amorphous 2:2:1 indium-gallium-zinc oxide, O atom (bonded to 1 In, 1 Ga and 2 Zn; 3.92 Å from the defect) at interstitial H (charge +1; as a hydroxyl; nearest metals Ga at 2.3 Å, Zn at 2.6 Å, Ga at 2.9 Å, In at 3.1 Å and Ga at 3.2 Å) by r²SCAN (remark: not checked against measurements; a learned potential made the glass; includes a lasting rearrangement of the glass; without the cell's charged background, about 0.2 eV higher per unit of positive charge; with the core hole its sign may differ) -> initial-state oxygen 1s core-electron binding energy minus its mean value in the film without defects 0.10 eV, defect-induced initial-state shift in the O 1s binding energy of the same atom 0.00 eV